First-principles data

CH$_2$C(ads) → CHC(ads) + H(ads) on the Rh(100) surface
functional: harmonic transition-state theory on r²SCAN+rVV10//rev-vdW-DF2
remark: the same calculation in rev-vdW-DF2 missed its lab check on barriers
log10 of the forward rate constant in s⁻¹ (200 °C): 9.7
log10 of the forward rate constant in s⁻¹ (300 °C): 10.3
log10 of the forward rate constant in s⁻¹ (400 °C): 10.7
log10 of the backward rate constant in s⁻¹ (300 °C, per site at unit coverages): 6.8

reaction Ni(tmeda)Cl2* + SiI3* → Ni(tmeda)Cl* + SiClI3* on Ni/Si-terminated NiSi(010) (axes b < a < c), tmeda: tetramethylethylenediamine
functional: harmonic transition-state theory on rev-vdW-DF2
remark: this method missed its lab check on barriers; an adsorbate has partly split; the surface itself rearranges; a reactant or product has no intact minimum; further bonds break past the saddle
log10 of the forward rate constant in s⁻¹ (200 °C, per site at unit coverages): 5.1
log10 of the forward rate constant in s⁻¹ (300 °C, per site at unit coverages): 6.4
log10 of the forward rate constant in s⁻¹ (400 °C, per site at unit coverages): 7.2

the reaction Ru(tmm)(CO)3* + O* → Ru(CO)3* + CH2C(CH2)CH2O* on Ru(10-15) precovered with 8.9 O per nm², 1.69 nm² cell, tmm: trimethylenemethane
functional: harmonic transition-state theory on RPBE//rev-vdW-DF2
remark: the layer rearranges into a higher form than its reference, and a lower one may exist; an adsorbed state may be short-lived; the layer rearranges into a lower form than its reference; the layer has a lower arrangement that the search missed; the barrier may be far too high, as the path may not begin at the reactant's lowest pose; the search may have missed a lower arrangement of the layer; the barrier may be too low, as DFT didn't follow the whole path; DFT didn't follow the whole path; may be too fast, as any rise to the separated fragments isn't counted
log10 of the forward rate constant in s⁻¹ (200 °C, per site at unit coverages): -9.0
log10 of the forward rate constant in s⁻¹ (300 °C, per site at unit coverages): -5.1
log10 of the forward rate constant in s⁻¹ (400 °C, per site at unit coverages): -2.3

CF$_3$CHO(a) → CF$_3$CO(a) + H(a) on the Ir(111) surface with a preadsorbed iodine density of 2.9 atoms/nm², slab area 1.03 × 10⁻¹⁴ cm² per cell
functional: harmonic transition-state theory on optB88-vdW//rev-vdW-DF2
remark: the same calculation in rev-vdW-DF2 missed its lab check on clean surfaces' barriers; only an estimate, as no saddle converged
log10 of the forward rate constant in s⁻¹ (200 °C): 11.9
log10 of the forward rate constant in s⁻¹ (300 °C): 12.1
log10 of the forward rate constant in s⁻¹ (400 °C): 12.2
log10 of the backward rate constant in s⁻¹ (300 °C, per site at unit coverages): 7.2

reaction Ni(cyclo[C(CHCH3)CHCHCHCH])(EtCp)* → Ni(EtCp)* + cyclo[C(CHCH3)CHCHCHCH]* on Al-terminated NiAl(100)
functional: harmonic transition-state theory on r²SCAN+rVV10//rev-vdW-DF2
remark: the same calculation in rev-vdW-DF2 missed its lab check on barriers; a bond is so stretched that an adsorbate may be little more than its pieces
log10 of the forward rate constant in s⁻¹ (200 °C): 4.1
log10 of the forward rate constant in s⁻¹ (300 °C): 5.5
log10 of the forward rate constant in s⁻¹ (400 °C): 6.4

Al(CH$_3$)$_2$Br* → Al(CH$_3$)Br* + CH$_3$* step on Al-terminated D0₂₃ ZrAl$_3$(110)
functional: harmonic transition-state theory on r²SCAN+rVV10//rev-vdW-DF2
remark: the same calculation in rev-vdW-DF2 missed its lab check on barriers; no saddle, as the path falls straight to the products
log10 of the forward rate constant in s⁻¹ (200 °C): 12.9
log10 of the forward rate constant in s⁻¹ (300 °C): 12.9
log10 of the forward rate constant in s⁻¹ (400 °C): 12.9
log10 of the backward rate constant in s⁻¹ (300 °C, per site at unit coverages): 12.1
log10 of the reaction probability per collision from the gas (300 °C): 0.0

the reaction MoO2I2* → MoO2I* + I* on Mo(110) precovered with 3.6 C2H5 per nm², 1.12 nm² cell
functional: harmonic transition-state theory on RPBE//rev-vdW-DF2
remark: the layer rearranges into a higher form than its reference, and a lower one may exist; no saddle, as the path falls straight to the products; may be too fast, as any rise to the separated fragments isn't counted
log10 of the forward rate constant in s⁻¹ (200 °C): 13.0
log10 of the forward rate constant in s⁻¹ (300 °C): 13.1
log10 of the forward rate constant in s⁻¹ (400 °C): 13.1
log10 of the reaction probability per collision from the gas (300 °C, if the layer doesn't block it): 0.0

the reaction Ni(CH3CH(CH3)NCHCHNC(CH3)CH3)(iPr-dad)* → Ni(iPr-dad)* + CH3CH(CH3)NCHCHNC(CH3)CH3* on Ni(111), iPr-dad: 1,4-diisopropyl-1,4-diazabutadiene
functional: harmonic transition-state theory on RPBE//rev-vdW-DF2
remark: close to its periodic image, so may depend on the cell's size; the saddle has no imaginary mode on a rigid slab
log10 of the forward rate constant in s⁻¹ (200 °C): 2.4
log10 of the forward rate constant in s⁻¹ (300 °C): 4.3
log10 of the forward rate constant in s⁻¹ (400 °C): 5.6

reaction Si2Cl6* → 2 SiCl3* on Si-terminated tetragonal MoSi2(112) precovered with 3.0 (Cp) per nm², slab area 1.65 × 10⁻¹⁴ cm² per cell
functional: harmonic transition-state theory on r²SCAN+rVV10//rev-vdW-DF2
remark: the same calculation in rev-vdW-DF2 missed its lab check on clean surfaces' barriers; the surface itself rearranges; the layer rearranges into a higher form than its reference, and a lower one may exist; the search may have missed a lower arrangement of the layer; DFT didn't follow the whole path; may be too fast, as any rise to the separated fragments isn't counted; further bonds break past the saddle
log10 of the forward rate constant in s⁻¹ (200 °C): -13.2
log10 of the forward rate constant in s⁻¹ (300 °C): -8.8
log10 of the forward rate constant in s⁻¹ (400 °C): -5.7
log10 of the reaction probability per collision from the gas (300 °C, if the layer doesn't block it): -20.6

elementary step Si$_2$Cl$_6$* → SiCl$_2$SiCl$_3$* + Cl* on the Si termination of TaSi$_2$(10$\bar{1}$2) at 15.7 nm⁻² F precoverage, slab area 1.53 × 10⁻¹⁴ cm² per cell
functional: harmonic transition-state theory on r²SCAN+rVV10//rev-vdW-DF2
remark: the same calculation in rev-vdW-DF2 missed its lab check on clean surfaces' barriers; the surface itself rearranges; the layer rearranges into a lower form than its reference; the layer has a lower arrangement that the search missed; the barrier may be far too high, as the path may not begin at the reactant's lowest pose; counts from the reactant's rearranged layer; the top may be too high, as its layer is in a higher form than the reactant's; the search may have missed a lower arrangement of the layer; may include a further rebuilding of the surface; no saddle was found on the path; may be too fast, as any rise to the separated fragments isn't counted
log10 of the forward rate constant in s⁻¹ (200 °C): -13.5
log10 of the forward rate constant in s⁻¹ (300 °C): -8.7
log10 of the forward rate constant in s⁻¹ (400 °C): -5.3

the reaction Hf(NH2)Br3* → Hf(NH)Br3* + H* on Hf/N-terminated HfN(100)
functional: harmonic transition-state theory on optB88-vdW//rev-vdW-DF2
remark: the same calculation in rev-vdW-DF2 missed its lab check on barriers
log10 of the forward rate constant in s⁻¹ (200 °C): 0.3
log10 of the forward rate constant in s⁻¹ (300 °C): 2.5
log10 of the forward rate constant in s⁻¹ (400 °C): 4.1
log10 of the backward rate constant in s⁻¹ (300 °C, per site at unit coverages): -2.7

reaction AlI* + H* → Al* + HI* on Al/Cu-terminated η2-CuAl(001) (axes b < c < a)
functional: harmonic transition-state theory on optB88-vdW//rev-vdW-DF2
remark: the same calculation in rev-vdW-DF2 missed its lab check on barriers; the path's real top is probably higher; probably too high; only an estimate, as no saddle converged
log10 of the forward rate constant in s⁻¹ (200 °C, per site at unit coverages): -4.2
log10 of the forward rate constant in s⁻¹ (300 °C, per site at unit coverages): -1.0
log10 of the forward rate constant in s⁻¹ (400 °C, per site at unit coverages): 1.3
log10 of the backward rate constant in s⁻¹ (300 °C, per site at unit coverages): 13.1

cleavage of hydrogen from surface-bound CH$_3$N(CH$_2$)CH$_2$, with CH$_3$N(CH)CH$_2$ and H both staying adsorbed, on Ni$_2$Al$_3$(10$\bar{1}$1) terminated by aluminum
functional: harmonic transition-state theory on rev-vdW-DF2
remark: this method missed its lab check on barriers
log10 of the forward rate constant in s⁻¹ (200 °C): 2.1
log10 of the forward rate constant in s⁻¹ (300 °C): 4.2
log10 of the forward rate constant in s⁻¹ (400 °C): 5.7
log10 of the backward rate constant in s⁻¹ (300 °C, per site at unit coverages): 5.4

reaction Ti(CH3CH(CH2)O)(CH3CH(CH3)O)* → Ti(CH3CH(CH3)O)* + CH3CH(CH2)O* on Si/Ti-terminated Ti5Si3(0001)
functional: harmonic transition-state theory on RPBE//rev-vdW-DF2
remark: the program warned about an electronic state
log10 of the forward rate constant in s⁻¹ (200 °C): -2.5
log10 of the forward rate constant in s⁻¹ (300 °C): 0.3
log10 of the forward rate constant in s⁻¹ (400 °C): 2.3
log10 of the backward rate constant in s⁻¹ (300 °C, per site at unit coverages): 4.6

the reaction NH* + O* → OH* + N* on Pt(111)
functional: harmonic transition-state theory on RPBE//rev-vdW-DF2
log10 of the forward rate constant in s⁻¹ (200 °C, per site at unit coverages): -1.5
log10 of the forward rate constant in s⁻¹ (300 °C, per site at unit coverages): 1.1
log10 of the forward rate constant in s⁻¹ (400 °C, per site at unit coverages): 2.9
log10 of the backward rate constant in s⁻¹ (300 °C, per site at unit coverages): 2.8

dissociation of adsorbed cyclo[C(CH$_3$)(SiH)CHCHCHCH] into adsorbed MeCp and adsorbed SiH on Si-terminated ZrSi$_2$(021), with axes c < a < b
functional: harmonic transition-state theory on optB88-vdW//rev-vdW-DF2
remark: the same calculation in rev-vdW-DF2 missed its lab check on barriers
log10 of the forward rate constant in s⁻¹ (200 °C): 11.3
log10 of the forward rate constant in s⁻¹ (300 °C): 11.8
log10 of the forward rate constant in s⁻¹ (400 °C): 12.2
log10 of the backward rate constant in s⁻¹ (300 °C, per site at unit coverages): 4.2

reaction Co(tmeda)Cl2* → Co(CH3N(CH3)CH2CHN(CH3)CH3)Cl2* + H* on Si-terminated CoSi2(111), tmeda: tetramethylethylenediamine
functional: harmonic transition-state theory on r²SCAN+rVV10//rev-vdW-DF2
remark: the same calculation in rev-vdW-DF2 missed its lab check on barriers; the barrier may be far too high, as the path may not begin at the reactant's lowest pose; only an estimate, as no saddle converged
log10 of the forward rate constant in s⁻¹ (200 °C): -1.6
log10 of the forward rate constant in s⁻¹ (300 °C): 0.9
log10 of the forward rate constant in s⁻¹ (400 °C): 2.7
log10 of the reaction probability per collision from the gas (300 °C): 0.0

reaction Ru(C6H6)(chd)* → Ru(cyclo[CCHCHCHCHCH])(chd)* + H* on Al/Ru-terminated RuAl(110), chd: 1,3-cyclohexadiene
functional: harmonic transition-state theory on r²SCAN+rVV10//rev-vdW-DF2
remark: the same calculation in rev-vdW-DF2 missed its lab check on barriers; the slab's lower magnetic state isn't used
log10 of the forward rate constant in s⁻¹ (200 °C): 12.0
log10 of the forward rate constant in s⁻¹ (300 °C): 12.0
log10 of the forward rate constant in s⁻¹ (400 °C): 12.1
log10 of the reaction probability per collision from the gas (300 °C): 0.0

reaction AlH3(N(CH3)3)* → AlH2(N(CH3)3)* + H* on Al/Rh-terminated RhAl(110) precovered with 15.8 Al per nm², slab area 1.01 × 10⁻¹⁴ cm² per cell
functional: harmonic transition-state theory on rev-vdW-DF2
remark: this method missed its lab check on clean surfaces' barriers; the surface itself rearranges; an adsorbed state may be short-lived; the barrier may be too high, as the path starts above the reactants' lowest state; may be too fast, as any rise to the separated fragments isn't counted
log10 of the forward rate constant in s⁻¹ (200 °C): 6.4
log10 of the forward rate constant in s⁻¹ (300 °C): 7.5
log10 of the forward rate constant in s⁻¹ (400 °C): 8.3

the reaction NiCp(NO)* → Ni(Cp)* + NO* on Ni-terminated δ-Ni2Si(100) (axes b < a < c) precovered with 22.9 Ni per nm², 1.05 nm² cell
functional: harmonic transition-state theory on RPBE//rev-vdW-DF2
remark: the barrier may be too high, as the path starts above the reactants' lowest state; the program warned about an electronic state; only an estimate, as no saddle converged; may be too fast, as any rise to the separated fragments isn't counted
log10 of the forward rate constant in s⁻¹ (200 °C): 7.0
log10 of the forward rate constant in s⁻¹ (300 °C): 8.1
log10 of the forward rate constant in s⁻¹ (400 °C): 8.9
log10 of the reaction probability per collision from the gas (300 °C): 0.0

the reaction HfI4* + SiCl3* → HfI3* + SiCl3I* on Si-terminated HfSi(210) (axes b < c < a)
functional: harmonic transition-state theory on rev-vdW-DF2
remark: this method missed its lab check on barriers; close to its periodic image, so may depend on the cell's size; the barrier may be too low, as DFT didn't follow the whole path; a much lower path may exist
log10 of the forward rate constant in s⁻¹ (200 °C, per site at unit coverages): -5.5
log10 of the forward rate constant in s⁻¹ (300 °C, per site at unit coverages): -2.3
log10 of the forward rate constant in s⁻¹ (400 °C, per site at unit coverages): -0.1

cleavage of CH$_3$CHNCH$_3$* into CH$_3$CNCH$_3$* and H* on the Al/Cu-terminated (101) surface of θ-phase CuAl$_2$
functional: harmonic transition-state theory on optB88-vdW//rev-vdW-DF2
remark: the same calculation in rev-vdW-DF2 missed its lab check on barriers
log10 of the forward rate constant in s⁻¹ (200 °C): 5.3
log10 of the forward rate constant in s⁻¹ (300 °C): 6.8
log10 of the forward rate constant in s⁻¹ (400 °C): 7.9
log10 of the backward rate constant in s⁻¹ (300 °C, per site at unit coverages): 6.7
log10 of the reaction probability per collision from the gas (300 °C): -0.1

HCN(ads) → CH(ads) + N(ads) on NbSi$_2$(10$\bar{1}$2) (Si termination, Si precoverage 3.9 nm⁻²), slab area 1.53 × 10⁻¹⁴ cm² per cell
functional: harmonic transition-state theory on optB88-vdW//rev-vdW-DF2
remark: the same calculation in rev-vdW-DF2 missed its lab check on clean surfaces' barriers; the search may have missed a lower arrangement of the layer
log10 of the forward rate constant in s⁻¹ (200 °C): 2.1
log10 of the forward rate constant in s⁻¹ (300 °C): 4.1
log10 of the forward rate constant in s⁻¹ (400 °C): 5.5
log10 of the reaction probability per collision from the gas (300 °C): -0.3

decomposition of CH$_3$C(C)NCCHN* to CH$_3$C(C)NC* + HCN* on I-covered Al/Co-terminated CoAl(110) at 2.2 I/nm², slab area 0.91 × 10⁻¹⁴ cm² per cell
functional: harmonic transition-state theory on rev-vdW-DF2
remark: this method missed its lab check on clean surfaces' barriers; the barrier may be too high, as the path starts above the reactants' lowest state; the program warned about an electronic state
log10 of the forward rate constant in s⁻¹ (200 °C): -0.1
log10 of the forward rate constant in s⁻¹ (300 °C): 2.4
log10 of the forward rate constant in s⁻¹ (400 °C): 4.2
log10 of the backward rate constant in s⁻¹ (300 °C, per site at unit coverages): -4.0